First-principles data

According to r2SCAN, a (100) slab of Ge2 Hf1 O6 (C2/c, #15) (O-terminated, with Ge, O and O beneath, from the bulk band edges) has an electron affinity (EA) of 3.79 eV.
At the HSE06 level, a (001) slab of Mg1 O5 V2 (Cmcm, #63) (O-terminated, with V beneath, from the bulk band edges) shows an electron affinity (EA) of 2.59 eV.
According to r2SCAN, a (010) slab of Cu1 K1 Np1 S3 (Cmcm, #63) (K-terminated, with 2 S beneath, from the bulk band edges) has an electron affinity (EA) of 2.15 eV.
According to r2SCAN, a (100) slab of Be1 Se2 Zn1 (Pna2_1, #33) (Be1 Se2 Zn1-terminated, with Be1 Se2 Zn1 beneath, from the bulk band edges) has an electron affinity (EA) of 2.88 eV.
At the r2SCAN level, a (100) slab of Bi1 La1 Ni1 (F-43m, #216) (Ni-terminated, with LaBi beneath, from the bulk band edges) shows an electron affinity (EA) of 3.37 eV.
According to r2SCAN+U, a (110) slab of triclinic CoV2O6 (O-terminated, with half a plane of O, O, V and V2O2 beneath, from the bulk band edges) has an electron affinity (EA) of 6.21 eV.
At the r2SCAN+rVV10 level, a (100) slab of S3 Sb2 (C2/m, #12) (S-terminated, with SbS beneath, from the bulk band edges) shows an electron affinity (EA) of 4.27 eV.
According to HSE06, a (101) slab of O4 Rb2 Ru1 (Pnma, #62) (terminated by 2 O, with Rb beneath, from the bulk band edges) has an electron affinity (EA) of 2.37 eV.
According to HSE06, a (010) slab of CaGeO3 perovskite (Pnma, #62) (CaO-terminated, with O beneath, from the bulk band edges) has an electron affinity (EA) of 1.25 eV.
At the HSE06 level, a (110) slab of Mn2 O8 Sn1 Sr2 (C2/m, #12) (O-terminated, with O and Sr beneath, from the bulk band edges) shows an electron affinity (EA) of 2.83 eV.
At the HSE06 level, a (11-20) slab of Ag1 Ba3 Bi1 O6 (R-3c, #167) (Ba2O2-terminated, with Ba beneath, from the bulk band edges) shows an electron affinity (EA) of 1.56 eV.
At the r2SCAN level, the (011) surface of α-SrCN2 (Pnma) (ending in N over SrC, from the bulk band edges) shows an electron affinity (EA) of 0.80 eV.
According to HSE06, a (100) slab of orthorhombic SrZrO3 (Pnma, #62) (terminated by 2 O, with SrO beneath, from the bulk band edges) has an electron affinity (EA) of 1.91 eV.
According to HSE06, a (10-11) slab of C1 N2 O2 Y2 (P6_3/mmc, #194) (O-terminated, with N beneath, from the bulk band edges) has an electron affinity (EA) of 2.01 eV.
As measured, ZnSnP2 (chalcopyrite, I-42d) has an electron affinity of 4.25 eV. At the r2SCAN level, a (101) slab of chalcopyrite ZnSnP2 (terminated by half a plane of P, with Zn beneath, from the bulk band edges) shows an electron affinity (EA) of 3.70 eV.
According to HSE06, a (103) slab of Ba3 Lu2 O6 (I4/mmm, #139) (Ba-terminated, with 2 O beneath, from the bulk band edges) has an electron affinity (EA) of 0.18 eV.
According to HSE06, a (110) slab of B1 Co1 F5 (C2/c, #15) (F-terminated, with BF beneath, from the bulk band edges) has an electron affinity (EA) of 4.13 eV.
According to HSE06, the (20-1) surface of monoclinic GaAlO3 (C2/m) (ending in Ga over O, from the bulk band edges) has an electron affinity (EA) of 3.88 eV.
At the r2SCAN level, a (110) slab of Ca3 Ga2 P4 (C2/c, #15) (Ca-terminated, with P beneath, from the bulk band edges) shows an electron affinity (EA) of 2.01 eV.
At the HSE06 level, a (10-14) slab of rhombohedral LaCrO3 (O-terminated, with LaCrO beneath, from the bulk band edges) shows an electron affinity (EA) of 1.85 eV.
At the r2SCAN level, a (11-20) slab of Na1 O6 Sr3 Ta1 (R-3c, #167) (terminated by 2 Sr, with 2 O beneath, from the bulk band edges) shows an electron affinity (EA) of -0.48 eV.
According to HSE06, a (10-10) slab of ordered ZnSe0.5S0.5 (P3m1, #156) (ZnSe-terminated, with ZnS beneath, from the bulk band edges) has an electron affinity (EA) of 3.79 eV.
At the r2SCAN level, a (102) slab of Mn1 Se4 Zn3 (I-42m, #121) (Mn1 Se4 Zn3-terminated, with Mn1 Se4 Zn3 beneath, from the bulk band edges) shows an electron affinity (EA) of 3.94 eV.
According to HSE06, a (001) slab of Ba1 Ca1 Si1 (Pnma, #62) (Ba-terminated, with Si beneath, from the bulk band edges) has an electron affinity (EA) of 1.64 eV.